fcc Rh Σ3(111)[1-10] symmetrical tilt grain boundary with Ni solute, preferred segregation site, areal solute density 1/0.75 nm⁻² by DFT-r2SCAN -> minimum Ni-Rh distance from the solute 2.66 angstrom, Ni solute charge from Bader analysis 0.28 e, Hirshfeld-partitioned magnetic moment of solute Ni 0.91 μ_B, V_Voronoi of the Ni solute 13.4 Å3